Calculated properties

Within r²SCAN, Al2O3/Al(100) interface with fcc Al and a thin melt-quenched Al2O3 layer (overlayer of 51 atoms/nm², configurational average (n = 2), 128 Å² surface supercell) (remark: not checked against measurements; a learned potential made the layer) is found to have a k∥-conserving fraction of electron reflection of 0.28 and an interband reflection probability of electrons of 0.11.
One CO molecule in organosilicate glass (SiCOH) with one methyl group to three Si (modelled as Si30C10O55H30) (at one cell's bottleneck, centred 1.78 Å from the nearest atom of the undisturbed glass, closest contact O to H 2.46 Å) was studied in transition-state theory on r2SCAN+rVV10 (remark: not checked against measurements; the glass is a bond-switching model; the gas only turns or shifts at the saddle; the top is approximate, as no saddle converged; uncertain by an order of magnitude or more; a real film may be far more permeable), where its log10 of that cell's dilute-gas permeability in mol/(m s Pa) at 25 °C equals -15.1, its log10 of that cell's dilute-gas permeability in mol/(m s Pa) at 200 °C equals -14.7 and its log10 of that cell's dilute-gas permeability in mol/(m s Pa) at 400 °C equals -14.5.
Tetrakis(dimethylamido)hafnium adsorbed on a full inhibitor layer of ethanol (bound by EtOH + OH* → C2H5O* + H2O; 5.6 per nm²), less one molecule per cell, on Cu2O(100) with bridging OH at an areal density of 5.6/nm², standing in for copper's native oxide (cell footprint 1.43 nm², gas pressure set to 10 Pa) was studied in transition-state theory on HSE06-D3(BJ)//r2SCAN+rVV10 (remark: not checked against measurements; with estimated vibrations), where its common logarithm of the fraction of sites occupied by the intact molecule at equilibrium at 250 °C, disregarding reactions equals -9.1.
An In atom (bonded to 6 O at 2.17 to 2.34 Å) in amorphous In-Ga-Zn oxide (In:Ga:Zn = 5:1:3) (defect-free, quenched sample 4) was studied in r²SCAN (remark: such values missed their lab check, which had only other elements; a learned potential made the glass), where its nuclear quadrupole interaction constant C_Q(¹¹⁵In) equals 105 MHz and its EFG asymmetry parameter η equals 0.77.
Within GGA-PBEsol, polar orthorhombic (Pca21) ZrO2 with Ce on 6.25% of the cation sites ((001) film at -1% biaxial strain, one quasi-random Zr30Ce2O64 cell) (remark: not checked against measurements) is found to have a direction-averaged clamped-strain static permittivity of 26.8, a low-frequency dielectric constant along the growth direction at constant strain of 29.2, an average ion-clamped dielectric constant ε_∞ of 5.68, a static relative permittivity ε_r along the long axis a at constant strain of 22.9, an ε_22^S (static) of 28.4 and a static k value along the polar c axis at fixed strain of 29.2.
The reaction [C4H9S]* + GaCl3 → Cl* + [C4H9S]GaCl2* at a full inhibitor layer of butanethiol (bound by BuSH → C4H9S* + ½ H2; 5.9 per nm²), less one molecule per cell, on bare Mo(110) (1.54 nm² cell) was studied in optB88-vdW//r2SCAN+rVV10 (remark: not checked against measurements; the top may be a constrained point on the way into the layer), where its E_TS relative to the separated reactants equals -0.07 eV.
Within harmonic transition-state theory on RPBE//rev-vdW-DF2, cyclo[CCCH2CH2CCHCH2CH]* → cyclo[CCCH2CH2CCCH2CH]* + H* on Rh(211) is found to have a base-10 logarithm of the forward reaction rate constant in s⁻¹ at 200 °C of 8.2, a base-10 logarithm of the forward reaction rate constant in s⁻¹ at 300 °C of 9.0, a base-10 logarithm of the forward reaction rate constant in s⁻¹ at 400 °C of 9.6 and a common logarithm of the rate constant of the back reaction in s⁻¹ per site, at 300 °C and unit coverages of 4.4.
Within CCSD(T)//ωB97X-D3(BJ), the gas-phase dissociative electron attachment e⁻ + BeMe2 → BeMe + CH3⁻ (remark: not checked against measurements) is found to have a thermochemical threshold E_th(0 K) of 3.95 eV.
Within transition-state theory on HSE06-D3(BJ)//r2SCAN+rVV10, the reaction O-H* + HfCpCl3 → O-Hf(C5H5)Cl2* + HCl (HfCpCl3 = trichloro(cyclopentadienyl)hafnium) on a-Ta2O5 (4.7 OH/nm²) (cell footprint 1.27 nm², gas pressure set to 10 Pa) (remark: r2SCAN+rVV10 missed its lab check on sticking probabilities; one patch of a glass that a learned potential made; other bonds change too; the slab has a lower form; with estimated vibrations) is found to have a decadic logarithm of the reverse reaction rate constant, k in s⁻¹, at 250 °C of 9.7 and a log10 γ (γ = reaction probability per collision) at 250 °C of 0.0.
A substitutional Os impurity at the Zr site (OsZr) in monoclinic zirconia (spin state with total moment 0 μB for defect charge -2 and 1 μB for defect charge -3, metastable form of the defect at charge -2) was studied in r²SCAN (remark: a lower electronic state was found; one charge is never the lowest (negative U); such values missed their lab check), where its E_rel (q = -2, from the q = -3 geometry) equals 0.76 eV, its HR factor, q = -2, starting at the q = -3 geometry equals 18, its energy of the effective phonon mode at charge -2, 1D configuration coordinate for the -2/-3 transition equals 33 meV, its E_rel (q = -3, from the q = -2 geometry) equals 0.79 eV, its HR factor, q = -3, starting at the q = -2 geometry equals 18 and its energy of the effective phonon mode at charge -3, 1D configuration coordinate for the -2/-3 transition equals 35 meV.
Within B2GP-PLYP-D3(BJ)//ωB97X-D3(BJ), dissociative electron capture by gaseous WCl5(C2H4) to give WCl4(C2H4)⁻ and atomic chlorine (remark: not checked against measurements) is found to have a thermochemical threshold E_th(0 K) of -0.62 eV.
Within PBE0-D3(BJ)//ωB97X-D3(BJ), dissociative electron capture by gaseous CH3OO to form the O2⁻ anion and neutral CH3 (parent molecule: methylperoxyl radical) (remark: not checked against measurements) is found to have a thermochemical threshold E_th(0 K) of 0.99 eV.